{"formula": "ScTiW4", "sg": "#216", "xc": "DFT-r2SCAN", "N(E) within ~0.2 eV of EF [states/eV per atom]": 0.729}
{"formula": "ZrNbW4", "sg": "#216", "xc": "LAK", "N(E) within ~0.2 eV of EF [states/eV per atom]": 0.425}
{"formula": "NbRuCo2", "sg": "#123", "case": "+4.5% shear strain between [001] and [110]", "xc": "WC", "N(E) within ~0.2 eV of EF [states/eV per atom]": 1.051, "Fermi velocity averaged over the Fermi surface [10⁵ m/s]": 3.267}
{"formula": "NaSe2F2", "sg": "C2/m", "xc": "DFT-HSE06", "N(E) within ~0.2 eV of EF [states/eV per atom]": 0.061, "G_VRH [GPa]": 12.31, "modulus of elasticity (Hill average) [GPa]": 29.81, "ν (Hill average)": 0.210, "longitudinal sound speed in the polycrystalline material [km/s]": 2.995, "aggregate shear-wave velocity VS [km/s]": 1.814}
{"formula": "TaCoAl", "sg": "Imma", "xc": "GAM", "N(E) within ~0.2 eV of EF [states/eV per atom]": 1.200}
{"formula": "Ir8PdPt", "sg": "P4/m", "xc": "MS-PBEl", "N(E) within ~0.2 eV of EF [states/eV per atom]": 1.030}
{"formula": "Ba2Al", "sg": "#139", "xc": "DFT (LDA)", "remark": "doubtful: it relaxed to a cell whose proportions differ from the given one's by over 8%", "N(E) within ~0.2 eV of EF [states/eV per atom]": 0.639, "Fermi velocity averaged over the Fermi surface [10⁵ m/s]": 4.942}
{"formula": "BaSrFe2N6", "sg": "#225", "xc": "DFT-PBEsol", "N(E) within ~0.2 eV of EF [states/eV per atom]": 0.961, "spin polarization near the Fermi level [%]": 31.12, "elastic stiffness c11 [GPa]": 141.5, "elastic stiffness c12 [GPa]": 145.3, "elastic stiffness c44 [GPa]": 50.05, "largest atomic spin magnetic moment [μ_B]": 1.629}
{"formula": "HfCr2SiC4", "sg": "#156", "xc": "AM05", "remark": "doubtful: the average over energy may be far from the value at the Fermi level itself, and can even change the other way", "N(E) within ~0.2 eV of EF [states/eV per atom]": 0.503}
{"formula": "NiNbTe", "sg": "#156", "xc": "DFT (LDA)", "N(E) within ~0.2 eV of EF [states/eV per atom]": 0.851, "Fermi velocity averaged over the Fermi surface [10⁵ m/s]": 2.741}
{"formula": "Ta2Pb", "sg": "#139", "xc": "PBEsol+SOC", "N(E) within ~0.2 eV of EF [states/eV per atom]": 0.439, "Fermi velocity averaged over the Fermi surface [10⁵ m/s]": 4.566}
{"formula": "AuCu2Zn", "sg": "#119", "xc": "DFT-PBEsol", "N(E) within ~0.2 eV of EF [states/eV per atom]": 0.294, "Fermi velocity averaged over the Fermi surface [10⁵ m/s]": 10.98, "G_VRH [GPa]": 39.47, "modulus of elasticity (Hill average) [GPa]": 109.2, "elastic stiffness c11 [GPa]": 180.4, "elastic stiffness c12 [GPa]": 146.1}